DFT results

compound  system  method  remark  result
bare RuAl(110)  surface Ru atom (bonded to 6 Al and 4 Ru, and to Ti and I of the adsorbate; 0.1 Å above the adsorbate-free surface's top heavy atom; one of 2 alike) beside reacted TiI4 (split into I3Ti (on Al and Ru) and I (on Al and Ru)), coverage 1.00 per nm²  PBEsol ΔSCF on r²SCAN+rVV10 geometries  its lab check passed, but had no case like this; its calibration, in a metal, may not carry over; other products may be lower  BE(Ru 3d5/2) relative to the Fermi edge with single-line experimental calibration 279.13 eV
Ru(0001) with one hcp-bound O atom per four top-layer Ru atoms (2×2 periodicity)  surface Ru atom (bonded to O and 9 Ru, and to I of the adsorbate; 1.1 Å below the adsorbate-free surface's top heavy atom; one of 3 alike) beside intact adsorbed TiI4, coverage = 0.99/nm2  RPBE ΔSCF on r²SCAN+rVV10 geometries  its lab check passed, but had no case like this; partly dissociated, with a bond stretched by over 18%; at best metastable, as a reacted form is lower; a bond of the surface opens  BE(Ru 3d5/2) relative to the Fermi edge with single-line experimental calibration 280.11 eV; Ru 3d5/2 chemical shift referenced to the substrate's own Ru 3d5/2 line 0.12 eV